DFT results

DFT-r2SCAN gives Si$_{7}$C$_{8}$P (F-43m, #216) a cell volume per atom of 10.2 Å³ per atom.
r²SCAN+rVV10 predicts that the neodymium aluminate perovskite(01-18) surface (R-3c, #167) has a specific surface energy of 2.01 J/m².